Calculated properties

formula, symmetry, theory, result
Rb3AuPb4, Pmmn, hybrid DFT (HSE06), computed Eg 0.66 eV
B2Ba2MgO6, R-3m, DFT (r2SCAN), magnetization M 0.00 μB/atom